Computed values

crystal & system & method & remark & result \\
\hline
antiparallel HfS₂/GaS heterobilayer with AbbA AcB stacking (HfS₂ on top) & sites lettered from the bottom, anions in capitals, strained to a common lattice & optB86b-vdW & not checked against measurements & electrostatic potential offset between vacuum plateaus (top minus bottom) -113.5 mV \\
5-atom rhodium nucleus on α-cristobalite SiO₂(101) bearing 4.9 single (non-geminal) silanols per nm² & unreacted with the surface & r2SCAN+rVV10 & this method missed its lab check; may include a change of the surface itself; rests on an intact structure that is metastable against reacting with the surface & energy of the heaped or upright form less the flat-lying form -1.03 eV \\
gas-phase dissociative ionization e⁻ + Pd(allyl)F → Pd(allyl)⁺ + F + 2 e⁻ & - & PBE0-D3(BJ)//ωB97X-D3(BJ) & not checked against measurements & thermochemical reaction threshold ΔE(0 K) 10.68 eV \\
amorphous mixed oxide of indium, gallium and zinc in the atomic proportions 3:1:1 & O atom (bonded to 4 In at 2.12 to 2.37 Å), defect-free, quenched sample 1 & r2SCAN with semicore states & such values missed their lab check; a learned potential made the glass & ¹⁷O quadrupole coupling constant (C_Q) -2.71 MHz \\
single antimony atom on the (0001) face of ruthenium & - & transition-state theory on r2SCAN+rVV10 & this method missed its lab check on barriers & rate constant k_hop(25 °C) per path, easiest direction 1.9e+09 s⁻¹; rate constant k_hop(100 °C) per path, easiest direction 7.5e+09 s⁻¹; rate constant k_hop(250 °C) per path, easiest direction 3.6e+10 s⁻¹; rate constant k_hop(400 °C) per path, easiest direction 8.7e+10 s⁻¹ \\
SiCl₂I* → SiClI* + Cl* on the Si-terminated TaSi₂(10-12) surface & - & harmonic transition-state theory on rev-vdW-DF2 & this method missed its lab check on barriers & log₁₀ of the forward rate constant k_f (s⁻¹) at 200 °C 9.6; log₁₀ of the forward rate constant k_f (s⁻¹) at 300 °C 10.1; log₁₀ of the forward rate constant k_f (s⁻¹) at 400 °C 10.4; log10 of the backward rate constant in site⁻¹ s⁻¹ at 300 °C and unit coverages 9.0 \\
the aqueous equilibrium [VOF(H2O)4]⁺ + F⁻ ⇌ [VOF2(H2O)3] + H2O & - & ωB97M-V/C-PCM//B3LYP-D4 with no outer waters & the same calculation in ωB97M-V/SMD missed its lab check & log10 of the association constant at 25 °C 20.9 \\
Ruddlesden-Popper Sr3Ti2O7 with 2 Ca for Sr in 2 formula units & lowest arrangement found, stress-free, space group Cc, the ideal Ruddlesden-Popper cell's axes a ≤ b & PBEsol on r2SCAN+rVV10 geometries & this method missed its lab check & high-frequency dielectric constant along a 5.50; ε_∞ along b 5.50; c-axis electronic dielectric constant 5.26 \\
β-Si₃N₄ & carbon-carbon pair (C_Si–C_Si), charge -4, C1 but nearly Cs symmetry, atom: the defect's C nearest to N, with 1 N and 1 C as neighbours & r²SCAN & the structure may be metastable in r2SCAN; further local modes may be missing & ω_E (stiffest axis, all other atoms clamped) 1854 1/cm; single-atom vibrational frequency along the axis of intermediate stiffness with all other atoms frozen 487 1/cm; Einstein wavenumber along the softest principal axis (all other atoms fixed) 415 1/cm \\
freestanding ZrO₂ membrane with (110) faces and 3 cation layers, derived from the monoclinic P21/c polymorph & bare & r2SCAN+rVV10 & not checked against measurements & average bond distance in metal layer 1 counting from the face with the higher vacuum energy 2.078 Å; average bond distance in metal layer 2 counting from the face with the higher vacuum energy 2.145 Å; average bond distance in metal layer 3 counting from the face with the higher vacuum energy 2.044 Å \\
amorphous mixed oxide of indium, gallium and zinc in the atomic proportions 1:3:6 & Ga atom (bonded to 5 O at 1.84 to 2.34 Å), defect-free, quenched sample 1 & LAK on r2SCAN geometries & such values missed their lab check; a learned potential made the glass; the sign means little, as η is near 1 & ⁷¹Ga quadrupolar coupling constant C_Q 20.8 MHz \\
amorphous mixed oxide of indium, gallium and zinc in the atomic proportions 2:1:2 & Ga atom (bonded to 4 O; to 5 O without the defect; 2.46 Å from the defect) at an O vacancy holding two H (charge 0; as two H on metals; the missing O was bonded to 1 In, 1 Ga and 2 Zn; nearest metals Zn at 2.0 Å, Zn at 2.0 Å, Ga at 2.5 Å, In at 2.8 Å and Zn at 3.1 Å) & r²SCAN & such values missed their lab check; a learned potential made the glass; includes a lasting rearrangement of the glass & ⁷¹Ga quadrupolar coupling constant C_Q 43.2 MHz; quadrupolar asymmetry parameter η_Q 0.35 \\